Formula	Symmetry	System	Functional	Surface energy [J/m2]
AuSb	P6₃/mmc	(101̄0) surface	r²SCAN+rVV10	0.63
MgAl₂SiN₄	Pmn2₁	(120) surface	r²SCAN+rVV10	2.43